## Tl2Fe3S4 (space group C2/m)
r²SCAN-L results
density of states within about 0.4 eV of the Fermi level: 0.765 states/eV per atom

## SrRhAs (space group #194)
mBEEF results
density of states within about 0.4 eV of the Fermi level: 0.751 states/eV per atom

## Zr₃Pd₂In (space group #123), neutral Pd on the In site, 24-atom host supercell
MS-PBEl results
density of states within about 0.4 eV of the Fermi level: 0.993 states/eV per atom

## MnAu₇ (space group #12), Mo substitutional on Mn, 1 out of 4
DFT (r2SCAN) results
density of states within about 0.4 eV of the Fermi level: 0.312 states/eV per atom
spin polarisation near the Fermi level: 1.88 %
net spin moment of the cell: 16.34 μB
largest spin moment on one atom: 4.433 μB